Relaxed structures from a DFT study of interstitial H in amorphous In-Nb oxide (In:Nb = 5:1)

They can include metastable forms and reference structures, such as a clean host or a free molecule. Learned potentials proposed many of the starting structures, and made any amorphous part.

A periodic cell (HIn50Nb10O100, charge +1), relaxed in r2SCAN:
161
Lattice="12.8415 0 0 0 12.8415 0 0 0 12.8415" pbc="T T T"
In 3.896 6.109 0.032
O 5.999 1.637 0.243
O 10.728 2.456 0.192
O 7.09 8.874 0.35
O 5.301 4.646 0.698
O 8.29 6.015 0.742
O 4.141 8.054 0.681
In 1.604 4.117 0.821
O 11.595 5.171 0.766
In 9.608 4.287 0.931
O 0.037 1.193 1.01
O 2.937 2.555 0.964
In 0.461 11.751 1.03
In 9.764 12.432 1.015
O 12.63 9.651 1.198
O 7.566 12.318 1.212
O 2.208 6.007 1.289
O 9.78 10.31 1.298
O 2.486 12.416 1.255
In 1.388 7.988 1.526
In 7.591 10.288 1.796
O 7.69 3.469 2.035
In 3.829 10.997 2.027
In 6.745 1.462 2.12
In 11.583 2.202 2.309
O 10.225 7.039 2.404
In 3.424 1.273 2.475
O 0.411 3.737 2.546
O 6.314 6.659 2.536
In 11.198 8.874 2.521
Nb 8.282 6.872 2.556
O 5.114 12.813 2.606
O 10.185 0.639 2.741
In 4.745 8.022 2.726
O 2.719 9.175 2.706
O 5.607 10.015 2.685
In 5.69 4.638 2.787
O 10.421 3.872 2.86
In 11.86 5.578 2.861
O 12.818 7.436 2.961
O 5.03 2.64 3.112
O 8.13 8.705 3.086
O 0.119 11.849 3.098
O 4.015 5.971 3.577
O 8.533 5.688 3.876
In 8.542 3.59 3.951
O 7.927 11.488 3.969
O 7.511 1.568 4.088
O 3.53 11.384 4.241
O 2.545 1.5 4.336
O 12.357 1.614 4.256
O 10.571 9.536 4.321
In 5.744 11.54 4.288
In 1.111 3.138 4.425
In 9.096 0.334 4.578
Nb 12.481 12.609 4.657
O 6.605 4.108 4.797
O 4.413 8.388 4.844
O 12.345 4.862 4.931
In 2.516 9.61 4.887
In 8.534 9.715 4.9
In 5.682 2.201 5.078
H 10.763 2.749 5.084
O 2.511 4.529 5.234
O 9.837 2.587 5.325
Nb 3.516 6.257 5.363
O 0.54 10.159 5.428
O 10.806 12.144 5.396
O 7.613 7.698 5.593
O 2.2 7.558 5.739
In 3.082 0.005 5.822
O 5.374 0.234 5.795
O 6.424 10.091 5.75
In 11.669 8.996 5.934
O 5.37 6.406 6.025
O 10.391 6.782 5.977
O 0.828 12.8 6.098
Nb 5.774 8.383 6.308
O 1.049 2.788 6.53
O 4.56 3.208 6.571
Nb 11.948 5.593 6.591
O 8.681 0.498 6.712
In 6.539 4.812 6.769
O 9.446 9.329 6.795
O 2.887 10.927 6.82
Nb 8.922 7.45 6.967
O 12.567 7.458 7.016
Nb 2.83 3.609 7.089
O 7.538 3.043 7.324
O 3.26 5.574 7.286
O 11.342 1.309 7.506
In 9.594 2.616 7.501
O 10.727 4.537 7.538
In 0.899 10.819 7.47
In 6.788 12.705 7.517
O 2.704 1.312 7.579
O 4.512 8.492 7.647
O 11.658 10.387 7.595
In 10.273 12.136 7.551
O 0.594 5.192 7.716
O 8.186 5.858 7.805
Nb 0.399 1.419 7.853
In 1.7 7.148 7.876
O 7.096 8.29 7.957
O 5.457 11.262 8.355
O 8.323 11.406 8.449
O 5.727 1.276 8.587
O 5.734 5.094 8.692
O 1.656 9.151 8.681
In 3.69 10.134 8.725
O 0.501 12.528 8.687
O 9.908 7.581 8.77
O 2.821 3.668 8.982
In 3.898 0.655 9.19
O 0.411 2.583 9.204
In 10.684 9.464 9.242
In 6.909 10.073 9.198
In 6.85 2.851 9.304
In 9.851 5.49 9.437
In 6.644 6.803 9.45
O 9.301 3.449 9.54
O 10.732 11.874 9.605
In 0.834 4.586 9.836
O 2.101 6.339 9.805
O 2.923 11.793 9.766
O 8.272 1.264 9.932
In 3.983 5.188 9.9
O 11.793 5.52 10.31
In 8.832 11.986 10.504
O 6.696 8.582 10.579
O 12.304 9.672 10.564
In 12.635 11.855 10.589
O 11.232 1.723 10.686
O 3.674 9.147 10.657
O 8.224 6.193 10.758
O 5.838 3.604 10.908
In 1.579 8.961 10.873
O 9.4 9.866 10.91
O 6.891 11.39 10.973
Nb 9.448 2.189 11.179
O 5.289 6.359 11.206
O 4.138 0.942 11.28
O 0.91 0.646 11.401
O 3.107 4.47 11.757
In 8.462 8.097 11.835
O 0.51 3.579 11.905
In 2.903 12.182 11.862
O 1.312 10.855 11.994
O 9.1 0.495 12.104
Nb 12.546 1.903 12.084
O 8.561 3.61 12.079
In 11.991 6.493 12.12
In 5.242 9.128 12.067
In 6.899 5.015 12.156
In 4.435 2.825 12.331
O 0.876 7.641 12.312
O 10.47 7.845 12.355
In 11.128 9.81 12.424
In 6.1 12.595 12.373
O 11.55 11.93 12.589
O 4.61 11.098 12.809

A periodic cell (HIn50Nb10O100, charge +1), relaxed in HSE06:
161
Lattice="12.8415 0 0 0 12.8415 0 0 0 12.8415" pbc="T T T"
In 3.928 6.093 0.028
O 10.757 2.515 0.167
O 5.902 1.549 0.262
O 7.107 8.935 0.32
O 5.32 4.636 0.696
O 4.205 8.02 0.68
In 1.605 4.133 0.823
O 11.607 5.225 0.753
O 8.29 5.997 0.775
In 9.646 4.337 0.905
O 0.032 1.215 1.013
O 2.946 2.596 1
In 0.467 11.757 1.037
In 9.771 12.427 1.014
O 2.208 6.025 1.235
O 12.625 9.672 1.214
O 7.585 12.304 1.242
O 9.788 10.315 1.31
O 2.487 12.406 1.257
In 1.389 7.991 1.512
In 7.611 10.268 1.825
In 3.821 10.987 2.03
In 6.698 1.481 2.122
O 7.621 3.471 2.074
In 11.564 2.224 2.287
O 10.216 7.039 2.428
In 3.413 1.268 2.467
O 0.402 3.763 2.541
In 11.196 8.872 2.525
O 6.327 6.639 2.553
Nb 8.286 6.836 2.579
O 5.09 12.803 2.623
O 10.194 0.636 2.737
In 4.768 8.008 2.727
O 2.731 9.154 2.681
O 5.599 10.007 2.665
O 10.397 3.876 2.825
In 5.706 4.617 2.788
In 11.858 5.589 2.853
O 12.811 7.438 2.912
O 5.013 2.637 3.138
O 8.12 8.665 3.087
O 0.1 11.901 3.11
O 4.041 5.926 3.587
O 8.532 5.659 3.885
In 8.535 3.564 3.952
O 7.907 11.429 3.951
O 7.499 1.54 4.064
O 12.309 1.697 4.247
O 3.522 11.334 4.242
O 2.489 1.46 4.3
O 10.562 9.507 4.331
In 5.725 11.507 4.281
In 1.114 3.155 4.407
In 9.049 0.281 4.548
Nb 12.435 12.706 4.622
O 4.408 8.325 4.833
O 6.63 4.055 4.875
O 12.328 4.932 4.92
In 2.531 9.558 4.882
In 8.517 9.668 4.893
In 5.676 2.173 5.075
H 10.722 2.712 5.112
O 2.527 4.498 5.214
O 9.797 2.616 5.375
Nb 3.543 6.224 5.359
O 10.802 12.178 5.366
O 0.588 10.052 5.469
O 7.62 7.665 5.627
O 2.22 7.499 5.732
O 6.397 10.02 5.692
O 5.344 0.209 5.769
In 3.049 12.825 5.789
In 11.665 9.002 5.942
O 5.382 6.382 6.04
O 10.382 6.823 6.027
O 0.769 12.794 6.059
Nb 5.762 8.35 6.327
O 1.03 2.791 6.506
O 8.6 0.377 6.64
O 4.52 3.13 6.565
Nb 11.957 5.635 6.583
In 6.584 4.803 6.819
O 9.399 9.341 6.796
O 2.87 10.962 6.832
Nb 8.914 7.475 6.999
O 12.577 7.469 7.013
Nb 2.823 3.593 7.065
O 3.262 5.529 7.252
O 2.642 1.304 7.543
O 11.318 1.319 7.499
O 7.603 3.065 7.469
O 10.739 4.604 7.539
In 0.888 10.813 7.458
In 10.236 12.148 7.525
In 6.746 12.625 7.494
In 9.658 2.71 7.561
O 4.459 8.484 7.594
O 11.635 10.403 7.576
O 0.587 5.204 7.691
Nb 0.383 1.423 7.824
O 8.206 5.876 7.85
In 1.716 7.157 7.861
O 7.057 8.265 7.969
O 5.525 11.112 8.273
O 8.34 11.409 8.489
O 5.689 1.174 8.601
O 5.714 5.115 8.694
O 1.66 9.159 8.685
In 3.706 10.15 8.71
O 0.508 12.544 8.666
O 9.895 7.638 8.797
O 2.837 3.638 8.951
In 3.784 0.77 9.195
O 0.399 2.589 9.155
In 6.968 10.051 9.227
In 6.794 2.724 9.344
In 10.686 9.517 9.255
In 9.884 5.543 9.461
In 6.662 6.779 9.479
O 9.524 3.472 9.62
O 10.731 11.897 9.579
In 0.82 4.591 9.794
O 2.115 6.297 9.754
O 3.004 11.812 9.765
O 8.325 1.326 9.949
In 3.974 5.178 9.885
O 11.829 5.578 10.312
In 8.85 12.035 10.504
O 6.705 8.57 10.591
O 12.303 9.733 10.565
In 12.61 11.909 10.583
O 11.273 1.665 10.733
O 3.679 9.162 10.652
O 8.249 6.207 10.788
O 5.875 3.569 10.927
In 1.585 9.042 10.871
O 9.41 9.903 10.922
O 6.908 11.442 10.946
O 3.966 1.07 11.241
Nb 9.505 2.226 11.194
O 5.311 6.324 11.2
O 0.903 0.663 11.397
O 3.139 4.48 11.746
In 8.477 8.136 11.832
In 2.925 12.207 11.849
O 0.536 3.582 11.896
O 1.324 10.903 11.983
O 9.123 0.518 12.116
Nb 12.576 1.917 12.096
O 8.571 3.601 12.11
In 12.019 6.543 12.113
In 5.238 9.122 12.064
In 6.912 5 12.158
In 4.421 2.831 12.332
O 0.88 7.71 12.294
O 10.482 7.873 12.347
In 11.143 9.83 12.432
In 6.169 12.512 12.455
O 11.56 11.932 12.607
O 4.607 11.101 12.803

A periodic cell (In50Nb10O100), relaxed in r2SCAN:
160
Lattice="12.8415 0 0 0 12.8415 0 0 0 12.8415" pbc="T T T"
In 3.912 6.101 0.051
O 6.016 1.641 0.23
O 10.733 2.493 0.158
O 7.099 8.867 0.36
O 5.322 4.634 0.699
O 8.302 6.024 0.723
O 4.143 8.054 0.686
In 1.585 4.12 0.827
O 11.647 5.186 0.755
In 9.63 4.298 0.917
O 12.828 1.18 1.043
O 2.914 2.547 0.952
In 0.453 11.735 1.031
In 9.766 12.42 1.03
O 12.638 9.611 1.164
O 7.56 12.298 1.194
O 2.219 6 1.302
O 9.79 10.297 1.307
O 2.466 12.414 1.271
In 1.399 7.982 1.52
In 7.601 10.283 1.809
In 3.828 11.005 2.042
In 6.755 1.471 2.109
O 7.712 3.474 2.078
In 11.564 2.196 2.394
O 10.234 7.05 2.389
In 3.418 1.285 2.476
O 6.324 6.669 2.517
In 11.223 8.88 2.527
O 0.418 3.72 2.565
Nb 8.296 6.88 2.554
O 5.095 12.813 2.582
O 10.122 0.684 2.713
In 4.758 8.03 2.73
O 2.719 9.176 2.709
O 5.615 10.025 2.69
O 10.442 3.918 2.825
In 5.744 4.637 2.791
In 11.879 5.581 2.856
O 12.834 7.44 2.967
O 5.015 2.661 3.075
O 8.138 8.708 3.108
O 0.044 11.711 3.077
O 4.028 5.976 3.574
O 8.528 5.689 3.864
In 8.592 3.574 4
O 7.963 11.523 3.981
O 7.394 1.481 4.079
O 12.492 1.454 4.189
O 3.535 11.384 4.247
O 10.589 9.531 4.326
In 5.783 11.584 4.276
O 2.624 1.526 4.373
In 1.104 3.097 4.437
In 9.125 0.465 4.626
Nb 12.508 12.475 4.673
O 6.599 4.099 4.796
O 4.419 8.39 4.841
O 12.394 4.911 4.917
In 2.522 9.616 4.893
In 8.555 9.758 4.905
In 5.636 2.199 5.048
O 9.778 2.483 5.249
O 2.514 4.522 5.227
Nb 3.517 6.257 5.353
O 0.525 10.213 5.419
O 10.807 12.134 5.407
O 7.616 7.705 5.594
O 2.202 7.569 5.731
O 6.424 10.095 5.737
O 5.346 0.228 5.812
In 3.093 12.839 5.84
In 11.668 8.999 5.95
O 5.37 6.406 6.015
O 10.401 6.798 5.968
O 0.853 12.782 6.126
Nb 5.781 8.389 6.302
O 1.04 2.785 6.529
O 4.557 3.209 6.575
Nb 11.959 5.599 6.573
O 8.652 0.454 6.758
In 6.513 4.792 6.771
O 9.451 9.332 6.795
O 2.889 10.904 6.824
Nb 8.923 7.444 6.96
O 12.582 7.466 7.013
Nb 2.823 3.608 7.083
In 9.598 2.634 7.321
O 3.255 5.576 7.277
O 7.515 3.045 7.354
O 11.339 1.277 7.52
O 10.725 4.548 7.509
In 0.906 10.826 7.493
In 6.77 12.677 7.524
O 2.705 1.323 7.583
O 4.515 8.481 7.641
O 11.669 10.38 7.609
In 10.262 12.128 7.565
O 0.599 5.19 7.707
Nb 0.378 1.405 7.844
O 8.187 5.849 7.786
In 1.711 7.143 7.875
O 7.103 8.285 7.958
O 5.48 11.21 8.344
O 8.331 11.381 8.489
O 5.718 1.24 8.614
O 5.707 5.128 8.682
O 1.665 9.146 8.686
In 3.704 10.127 8.729
O 0.509 12.527 8.714
O 9.908 7.571 8.763
O 2.822 3.667 8.981
In 3.865 0.696 9.211
O 0.407 2.579 9.19
In 6.928 10.049 9.219
In 6.87 2.803 9.318
In 10.674 9.46 9.252
In 9.851 5.452 9.407
In 6.647 6.797 9.445
O 9.351 3.392 9.511
O 10.724 11.847 9.619
In 0.832 4.571 9.823
O 2.1 6.327 9.802
O 2.949 11.794 9.772
In 3.985 5.182 9.912
O 8.23 1.246 10.005
O 11.792 5.505 10.293
In 8.825 11.976 10.535
O 6.704 8.557 10.594
O 12.304 9.662 10.565
In 12.621 11.86 10.605
O 11.259 1.664 10.697
O 8.231 6.168 10.737
O 3.687 9.137 10.658
O 5.827 3.601 10.887
In 1.587 8.964 10.874
O 9.39 9.846 10.927
O 6.88 11.362 10.998
Nb 9.474 2.188 11.167
O 5.298 6.351 11.221
O 4.117 0.956 11.298
O 0.912 0.63 11.442
O 3.113 4.473 11.768
O 0.517 3.566 11.903
In 8.463 8.057 11.851
In 2.889 12.19 11.87
O 1.318 10.842 11.993
O 9.145 0.487 12.117
Nb 12.537 1.898 12.117
O 8.567 3.608 12.071
In 6.907 5 12.142
In 12.016 6.491 12.092
In 5.25 9.132 12.076
In 4.437 2.83 12.344
O 0.912 7.618 12.299
O 10.48 7.821 12.331
In 11.12 9.791 12.421
In 6.092 12.587 12.383
O 11.551 11.902 12.594
O 4.594 11.098 12.816

A periodic cell (HIn50Nb10O100, charge -1), relaxed in r2SCAN:
161
Lattice="12.8415 0 0 0 12.8415 0 0 0 12.8415" pbc="T T T"
O 10.722 2.761 0.063
In 3.888 6.128 0.052
O 5.887 1.674 0.281
O 7.126 8.851 0.386
O 5.304 4.645 0.692
O 4.204 8.064 0.683
O 8.287 5.991 0.782
O 2.796 2.616 0.929
In 1.436 4.255 0.859
O 12.321 5.304 0.869
O 12.677 1.162 0.993
In 9.371 4.168 1.043
In 0.436 11.698 1.009
In 9.781 12.374 1.037
O 7.551 12.33 1.1
O 12.61 9.55 1.178
O 9.795 10.265 1.316
O 2.432 12.432 1.251
O 2.312 6.041 1.417
In 1.331 7.934 1.58
In 7.603 10.276 1.824
In 3.776 10.979 2
In 6.739 1.399 2.104
O 7.69 3.413 2.172
O 10.265 7.006 2.345
In 3.398 1.316 2.401
In 11.616 2.219 2.442
O 5.047 12.801 2.533
O 10.054 0.786 2.638
O 6.357 6.652 2.56
Nb 8.314 6.889 2.634
In 11.174 8.89 2.573
O 5.57 9.996 2.633
O 0.445 3.656 2.67
In 4.755 8.005 2.719
O 2.699 9.148 2.698
O 10.451 3.938 2.819
In 5.731 4.63 2.782
In 11.896 5.611 2.914
O 4.998 2.665 3.038
O 12.827 11.697 3.028
O 12.805 7.51 3.127
O 8.186 8.69 3.189
O 4.067 5.972 3.578
O 7.88 11.454 3.66
O 8.569 5.66 3.924
O 7.342 1.426 4.09
In 8.577 3.537 4.105
O 12.573 1.415 4.183
O 3.504 11.347 4.207
In 5.747 11.556 4.184
O 2.734 1.507 4.368
O 10.538 9.6 4.361
In 9.109 0.39 4.498
In 1.201 3.034 4.471
Nb 12.597 12.43 4.678
O 6.588 4.062 4.814
O 4.433 8.381 4.837
In 2.517 9.58 4.875
In 5.558 2.172 5.004
O 12.379 4.929 4.952
In 8.544 10.004 5.017
O 2.611 4.487 5.214
O 10.898 12.196 5.341
O 9.666 2.34 5.353
Nb 3.551 6.246 5.355
O 0.528 10.243 5.383
O 7.602 7.724 5.622
O 5.316 0.176 5.736
O 2.214 7.545 5.724
O 6.388 10.13 5.721
In 3.125 12.779 5.825
In 11.668 9.027 5.935
O 5.401 6.396 6.007
O 10.401 6.853 5.975
O 0.959 12.756 6.137
O 8.468 12.142 6.168
Nb 5.795 8.384 6.293
O 1.175 2.783 6.553
O 4.658 3.191 6.626
Nb 11.951 5.644 6.586
In 6.544 4.779 6.791
O 2.909 10.821 6.811
O 9.445 9.362 6.862
Nb 8.92 7.498 6.97
O 12.601 7.504 6.994
Nb 2.91 3.6 7.105
O 3.267 5.567 7.271
In 6.764 12.465 7.343
O 11.582 1.27 7.351
In 9.735 2.661 7.453
O 7.621 3.122 7.457
O 10.701 4.591 7.521
In 0.921 10.815 7.495
In 10.216 12.211 7.522
O 2.81 1.246 7.604
O 4.516 8.398 7.634
O 11.673 10.432 7.567
O 0.571 5.21 7.716
O 8.183 5.915 7.83
Nb 0.525 1.361 7.873
In 1.719 7.132 7.868
H 9.215 0.981 8.042
O 7.101 8.371 7.972
O 5.427 11.195 8.397
O 5.832 1.119 8.453
O 8.289 11.48 8.617
O 5.692 5.192 8.663
O 1.657 9.123 8.69
In 3.697 10.02 8.727
O 9.921 7.607 8.785
O 0.572 12.483 8.76
O 2.841 3.672 8.979
In 4.039 0.468 9.137
O 0.436 2.571 9.199
In 10.658 9.528 9.228
In 6.782 2.733 9.309
In 6.935 10.094 9.303
In 9.867 5.519 9.44
In 6.655 6.836 9.425
O 9.509 3.439 9.636
O 10.718 11.826 9.597
In 0.85 4.56 9.823
O 2.11 6.321 9.782
O 2.964 11.701 9.778
In 4.002 5.19 9.921
O 8.051 1.364 10.293
O 11.82 5.536 10.299
O 6.714 8.56 10.621
O 12.305 9.64 10.552
In 12.597 11.85 10.612
In 8.843 12.039 10.597
O 11.263 1.61 10.709
O 3.71 9.068 10.658
O 5.692 3.608 10.819
O 8.22 6.176 10.752
In 1.603 8.967 10.884
O 9.396 9.847 10.957
O 6.898 11.362 11.072
O 4.171 0.916 11.236
Nb 9.465 2.276 11.223
O 5.306 6.367 11.225
O 0.932 0.615 11.462
O 0.55 3.547 11.835
O 3.074 4.536 11.761
In 2.857 12.214 11.842
In 8.476 8.051 11.867
O 1.32 10.826 12
Nb 12.538 1.911 12.059
O 8.379 3.572 12.134
In 6.836 5.027 12.101
In 12.086 6.492 12.094
In 5.27 9.158 12.093
O 9.308 0.514 12.15
In 4.338 2.852 12.325
O 0.989 7.62 12.313
O 10.493 7.749 12.331
In 11.128 9.727 12.414
In 6.031 12.645 12.351
O 11.554 11.819 12.584
O 4.556 11.11 12.791

A periodic cell (HIn50Nb10O100, charge -1), relaxed in HSE06:
161
Lattice="12.8415 0 0 0 12.8415 0 0 0 12.8415" pbc="T T T"
O 10.723 2.782 0.024
In 3.935 6.087 0.08
O 5.835 1.616 0.306
O 7.134 8.876 0.36
O 5.349 4.624 0.705
O 4.241 8.024 0.699
O 8.297 5.94 0.82
In 1.435 4.246 0.869
O 12.343 5.304 0.857
O 12.677 1.212 1
O 2.824 2.638 0.951
In 0.446 11.702 1.013
In 9.776 12.383 1.03
In 9.345 4.108 1.052
O 7.552 12.321 1.124
O 12.609 9.576 1.188
O 2.444 12.422 1.247
O 9.795 10.282 1.314
O 2.311 6.037 1.366
In 1.351 7.929 1.56
In 7.617 10.261 1.827
In 3.777 10.973 2.013
In 6.722 1.39 2.116
O 7.69 3.371 2.195
In 3.421 1.312 2.388
O 10.268 7.003 2.353
In 11.629 2.208 2.483
O 5.042 12.785 2.548
O 10.071 0.766 2.646
O 6.371 6.634 2.581
Nb 8.328 6.851 2.622
In 11.192 8.869 2.56
O 5.575 9.995 2.626
O 0.454 3.662 2.695
In 4.785 8.003 2.729
O 2.704 9.148 2.686
O 10.457 3.913 2.798
In 5.735 4.622 2.802
In 11.897 5.602 2.891
O 0.03 11.74 3.041
O 5.008 2.661 3.068
O 12.816 7.49 3.064
O 8.181 8.655 3.167
O 4.067 5.972 3.574
O 7.882 11.424 3.679
O 8.583 5.634 3.9
O 7.338 1.399 4.088
In 8.575 3.528 4.112
O 12.575 1.417 4.207
O 3.519 11.316 4.221
In 5.753 11.538 4.189
O 2.729 1.463 4.337
O 10.547 9.568 4.338
In 9.107 0.378 4.498
In 1.25 3.001 4.457
Nb 12.6 12.436 4.684
O 4.433 8.362 4.833
O 6.607 4.051 4.85
O 12.31 4.991 4.946
In 2.511 9.569 4.874
In 5.583 2.164 5.019
In 8.539 9.937 4.968
O 2.63 4.478 5.185
Nb 3.544 6.245 5.338
O 10.906 12.187 5.33
O 9.638 2.338 5.364
O 0.524 10.247 5.393
O 5.316 0.166 5.73
O 2.22 7.543 5.713
O 7.582 7.678 5.651
O 6.394 10.084 5.689
In 3.13 12.76 5.819
In 11.645 9.06 5.945
O 5.369 6.385 6.009
O 10.34 6.847 6.026
O 0.964 12.758 6.124
O 8.465 12.201 6.191
Nb 5.787 8.369 6.293
O 1.201 2.79 6.538
O 4.647 3.181 6.618
Nb 11.899 5.668 6.574
In 6.525 4.787 6.827
O 9.424 9.363 6.809
O 2.888 10.82 6.816
Nb 8.887 7.519 7.007
O 12.573 7.515 6.952
Nb 2.916 3.615 7.089
O 3.219 5.566 7.233
O 11.614 1.26 7.332
In 6.753 12.443 7.346
In 9.724 2.68 7.452
O 7.613 3.156 7.519
O 10.678 4.598 7.518
In 0.912 10.816 7.5
In 10.208 12.226 7.514
O 2.804 1.227 7.588
O 4.515 8.417 7.609
O 11.657 10.437 7.576
O 0.51 5.238 7.708
Nb 0.537 1.357 7.85
O 8.171 5.934 7.876
In 1.679 7.125 7.852
O 7.086 8.376 7.977
H 9.255 1.017 8.069
O 5.445 11.141 8.357
O 5.822 1.077 8.474
O 8.299 11.473 8.616
O 5.632 5.271 8.657
O 1.647 9.115 8.688
In 3.695 10.021 8.721
O 9.903 7.655 8.799
O 0.586 12.489 8.756
O 2.856 3.676 8.943
In 3.999 0.51 9.146
O 0.447 2.575 9.154
In 6.782 2.671 9.331
In 10.663 9.56 9.251
In 6.942 10.105 9.308
In 9.859 5.542 9.444
In 6.652 6.845 9.447
O 10.716 11.849 9.587
O 9.559 3.465 9.672
O 2.084 6.282 9.749
In 0.8 4.562 9.783
O 3.008 11.701 9.785
In 3.978 5.201 9.927
O 8.116 1.37 10.264
O 11.803 5.561 10.314
O 6.7 8.58 10.619
O 12.301 9.692 10.56
In 12.579 11.896 10.613
In 8.847 12.073 10.582
O 11.283 1.609 10.722
O 3.692 9.069 10.658
O 5.727 3.595 10.814
O 8.224 6.209 10.774
In 1.59 9.009 10.885
O 9.407 9.879 10.965
O 6.908 11.414 11.044
O 4.121 0.945 11.226
Nb 9.498 2.291 11.215
O 5.32 6.353 11.241
O 0.912 0.631 11.476
O 0.568 3.541 11.825
O 3.127 4.524 11.761
In 8.485 8.103 11.843
In 2.864 12.217 11.84
O 1.324 10.853 11.995
Nb 12.539 1.932 12.074
O 8.375 3.548 12.133
In 6.853 5.017 12.091
In 12.075 6.507 12.107
In 5.248 9.127 12.095
O 9.314 0.526 12.15
In 4.349 2.842 12.313
O 0.951 7.669 12.304
O 10.494 7.782 12.331
In 11.14 9.753 12.426
In 6.042 12.594 12.4
O 11.569 11.835 12.604
O 4.555 11.091 12.793

A periodic cell (HIn50Nb10O100, charge +1), relaxed in r2SCAN:
161
Lattice="12.8415 0 0 0 12.8415 0 0 0 12.8415" pbc="T T T"
In 3.919 6.172 0.021
O 5.928 1.639 0.266
O 7.198 8.856 0.374
O 5.327 4.679 0.696
O 8.323 5.951 0.733
O 4.281 8.102 0.655
In 1.482 4.294 0.828
O 12.394 5.347 0.797
In 9.349 4.073 0.95
O 12.714 1.177 0.999
O 2.803 2.638 0.982
In 0.443 11.77 1.026
In 9.761 12.448 1.002
O 12.661 9.648 1.215
O 7.551 12.298 1.172
O 9.833 10.328 1.335
O 2.452 12.421 1.295
O 2.371 6.083 1.414
In 1.377 7.956 1.58
In 7.647 10.282 1.832
In 3.846 11.005 2.032
In 6.72 1.404 2.128
O 7.659 3.422 2.115
O 10.302 7.034 2.3
In 3.377 1.316 2.436
In 11.596 2.2 2.43
Nb 8.349 6.869 2.543
In 11.217 8.882 2.546
O 9.948 0.868 2.61
O 0.434 3.662 2.595
O 6.398 6.693 2.559
O 5.064 12.817 2.618
O 10.446 3.962 2.707
In 4.786 8.024 2.702
O 2.766 9.153 2.707
O 5.657 10.025 2.687
In 5.72 4.644 2.784
In 11.92 5.594 2.839
O 4.985 2.668 3.058
O 12.828 7.499 3.091
O 8.345 8.722 3.139
O 12.716 11.948 3.068
O 4.105 5.947 3.607
O 8.61 5.673 3.84
O 7.976 11.538 3.922
In 8.581 3.566 4.02
O 7.364 1.499 4.103
O 3.534 11.336 4.242
In 5.778 11.568 4.286
O 2.601 1.498 4.352
O 12.238 1.682 4.379
In 1.106 3.049 4.429
O 10.898 9.847 4.355
In 9.102 0.492 4.593
O 6.604 4.082 4.803
O 4.482 8.354 4.823
Nb 12.371 11.652 4.793
H 11.489 2.047 4.911
O 12.389 4.92 4.908
In 2.628 9.536 4.903
In 8.632 9.843 4.901
In 5.565 2.18 5.022
O 2.5 4.526 5.234
O 9.81 2.512 5.268
O 0.533 10.014 5.303
Nb 3.558 6.21 5.37
O 10.671 12.167 5.443
O 7.649 7.655 5.571
O 6.493 10.064 5.693
O 5.294 0.208 5.798
O 2.262 7.542 5.766
In 2.995 12.791 5.776
O 10.502 6.851 5.941
O 5.403 6.386 6.046
In 11.644 8.781 6.001
O 0.671 12.579 6.007
Nb 5.829 8.37 6.288
O 1.01 2.759 6.508
O 4.508 3.165 6.565
Nb 12.061 5.54 6.599
O 8.577 0.49 6.735
O 9.489 9.316 6.708
In 6.528 4.759 6.779
O 2.833 10.845 6.788
Nb 8.936 7.398 6.923
Nb 2.782 3.6 7.082
O 12.673 7.38 7.114
O 3.315 5.526 7.304
In 9.574 2.635 7.367
O 7.516 3.042 7.441
O 2.599 1.243 7.508
O 11.274 1.271 7.515
O 10.754 4.561 7.485
O 11.728 10.334 7.512
In 6.716 12.701 7.515
O 4.554 8.485 7.619
In 0.932 10.786 7.605
In 10.195 12.157 7.553
O 0.722 5.066 7.677
O 8.255 5.812 7.747
Nb 0.329 1.378 7.783
In 1.811 7.112 7.921
O 7.158 8.252 7.937
O 5.537 11.133 8.257
O 8.341 11.396 8.476
O 5.618 1.203 8.637
O 5.765 5.1 8.692
O 9.933 7.614 8.721
O 1.732 9.122 8.726
In 3.757 10.148 8.724
O 0.483 12.525 8.705
O 2.874 3.54 8.995
O 0.381 2.537 9.13
In 3.704 0.832 9.223
In 10.721 9.489 9.247
In 6.976 10.03 9.187
In 6.751 2.754 9.351
In 9.914 5.498 9.403
In 6.655 6.802 9.443
O 9.532 3.413 9.519
O 10.727 11.785 9.563
O 2.958 11.815 9.738
In 0.879 4.516 9.831
O 2.163 6.244 9.794
O 8.241 1.278 9.924
In 4.034 5.087 9.928
O 11.863 5.554 10.25
In 8.838 11.975 10.528
O 6.763 8.563 10.586
O 12.347 9.695 10.558
In 12.596 11.908 10.614
O 11.277 1.519 10.691
O 8.266 6.165 10.715
O 3.767 9.195 10.66
O 5.687 3.6 10.877
In 1.665 9.051 10.912
O 9.431 9.851 10.941
O 6.88 11.358 10.982
Nb 9.498 2.216 11.09
O 5.329 6.35 11.185
O 4.036 1.031 11.291
O 0.94 0.647 11.435
O 0.565 3.535 11.797
O 3.083 4.542 11.799
In 8.525 8.052 11.826
In 2.903 12.212 11.857
O 8.39 3.511 12.001
In 12.145 6.542 12.037
O 1.327 10.89 12.008
O 9.133 0.511 12.081
Nb 12.544 1.916 12.066
In 6.859 5.017 12.091
In 5.344 9.209 12.07
O 1.032 7.688 12.309
O 10.549 7.796 12.31
In 4.347 2.865 12.41
In 11.157 9.784 12.432
In 6.118 12.618 12.356
O 11.541 11.888 12.576
O 10.717 2.706 12.82
O 4.612 11.148 12.816
